Calculated properties

Y5Se2 in C2/c | r2SCAN meta-GGA | formation enthalpy -1.04 eV per atom
RbYP2O7 in P2_1/c | r2SCAN meta-GGA | formation enthalpy -2.91 eV per atom
BaErAuSe3 in Cmcm | r2SCAN+rVV10 | formation enthalpy -1.74 eV per atom
wurtzite InP | HSE06 hybrid DFT | formation enthalpy -0.33 eV per atom [lab value: InP (F-43m): formation enthalpy = -88.7 kJ/mol (298 K)]
K6HgCl8 in Fm-3m | r2SCAN+rVV10 | formation enthalpy -2.00 eV per atom
B2 LiAg | r2SCAN meta-GGA | formation enthalpy -0.16 eV per atom
KP3O8 in Pnma | r2SCAN meta-GGA | formation enthalpy -2.25 eV per atom
LuAg4 in I4/m | r2SCAN meta-GGA | formation enthalpy -0.20 eV per atom
NeY16Hf4N20 in P-4, spin-unpolarized | r2SCAN meta-GGA | formation enthalpy -1.81 eV per atom
KCu3Te2 in C2/m | r2SCANh | formation enthalpy -0.47 eV per atom
Hg7In32CrSe24 in P1 | r2SCAN+rVV10 | formation enthalpy -0.38 eV per atom
Sr9Ge5 in P6_3/m | r2SCAN meta-GGA | formation enthalpy -0.60 eV per atom
BaSrNi in P2_1/m | r2SCAN+rVV10 | formation enthalpy 0.04 eV per atom
YRuIn2 in Cmcm | r2SCAN meta-GGA | formation enthalpy -0.43 eV per atom
Hg3ZnS4 in P-43m | r2SCAN+rVV10 | formation enthalpy -0.38 eV per atom
PbRu15C64O64 in C2/m | r2SCAN+rVV10 | formation enthalpy -0.66 eV per atom